DFT results

LaSiGeNbO8 (I-4m2) by MACE-MPA-0 (machine-learned potential) → elastic Debye temperature θD 389.7 K
ordered InSb0.5As0.5 (P-4m2) by PET-OMat-S (machine-learned potential) → elastic Debye temperature θD 205.0 K
ordered CdSe0.5S0.5 (P-4m2) by MACE-MPA-0 (machine-learned potential) → elastic Debye temperature θD 182.2 K
Ni7PtGeSi3 (Pm) by PET-OMat-S (machine-learned potential) → elastic Debye temperature θD 315.0 K
Mg4S2TeSe (Pm) by PET-MAD-S 1.6+D3(BJ) (machine-learned potential) → elastic Debye temperature θD 274.9 K
Mg5AlIn (C2/m) by PET-MAD-S 1.6 (machine-learned potential) → elastic Debye temperature θD 346.9 K
ordered Hf0.5Zr0.5Si0.5Ge0.5O4 (I-4) by MACE-MPA-0 (machine-learned potential) → elastic Debye temperature θD 564.7 K
ordered BaZr0.5Ti0.5O3 (Fm-3m) by PBE → elastic Debye temperature θD 550.8 K
ordered CdTe0.75Se0.25 (P-43m) by PBE → elastic Debye temperature θD 163.9 K
MgCd3Zn2O6 (P3m1) by MACE-MPA-0 (machine-learned potential) → elastic Debye temperature θD 388.9 K
ordered CdTe0.25S0.75 (Pm-3m) by PET-OMat-S (machine-learned potential) → elastic Debye temperature θD 256.7 K
VInLiNa3O6 (P1) by PET-OMAD-S+D3(BJ) (machine-learned potential) → elastic Debye temperature θD 273.2 K